Calculated properties

manganese(II) carbodiimide (No. 194) was studied in GGA-PBEsol (remark: not the ground state), where its compression modulus equals 84 GPa.

ZrTi<sub>3</sub>O<sub>8</sub> (No. 6) (uniaxial [010] strain of -1.2%) was studied in WC, where its electron effective mass m* equals 3.93 m_0.

Within r²SCAN, InSn3 (I-42d) (remark: doubtful: the k-mesh, or the interpolation on it, may be too coarse) is found to have a mean density of states in a window of roughly ±0.2 eV centred on E<sub>F</sub> of 0.403 states/eV per atom.

Within HSE12, NiCu<sub>6</sub> (No. 12) (uniaxial [010] strain of -1.5%) is found to have a cell volume per atom of 11.7 A^3/atom.

Within GGA-PBEsol, Ba<sub>4</sub>NiTaO<sub>8</sub> (No. 65) is found to have a ΔE<sub>f</sub> of -2.62 eV atom⁻¹.

Ba<sub>4</sub>Mg<sub>4</sub>AlGa<sub>3</sub> (No. 107) (uniaxial [110] strain of -0.75%) was studied in PET-OMat-S (machine-learned potential), where its E<sub>strained</sub> − E<sub>unstrained</sub> equals 0.213 meV atom⁻¹ and its uniaxial stress σ (positive in tension) equals -0.295 GPa.

Within HSE06+D3(BJ), C10H4Bi2S2 (P21/c) (-1% biaxial strain in the (001) plane) (remark: doubtful) is found to have a calculated smallest direct gap of 0.766 eV.

V2WNb2 (R-3m) was studied in HSE, where its mean density of states in a window of roughly ±0.2 eV centred on E<sub>F</sub> equals 0.906 states/eV per atom, its G<sub>VRH</sub> equals 50.70 GPa, its polycrystalline Young's modulus (Hill) equals 140.8 GPa, its elastic modulus C<sub>11</sub> equals 287.6 GPa, its elastic modulus C<sub>12</sub> equals 201.0 GPa and its elastic modulus C<sub>13</sub> equals 173.9 GPa.